First-principles data

formula & space group & system & functional & remark & result \\
\hline
cobalt monosilicide & P2₁3 & S bound to the Si vacancy, S coordinated by 7 Co and 6 Si & RPBE on rescaled r2SCAN geometries & not checked against measurements; the small cell strains the interstitial, raising its energy & binding energy of interstitial S to the vacancy (positive if they attract, without zero-point energy) 6.57 eV; binding energy of interstitial S to the vacancy (positive if they attract, with zero-point energy from r2SCAN) 6.60 eV \\
Si2CN4 & Aea2 & Re on C's site & DD-RSH-CAM & spin-orbit coupling matters here, and is left out; less sure for a partly filled d or f shell & transition level above valence band (+2/+1) 1.52 eV; transition level below conduction band (+2/+1) 5.94 eV; transition level above valence band (+1/-1) 3.37 eV; transition level below conduction band (+1/-1) 4.09 eV \\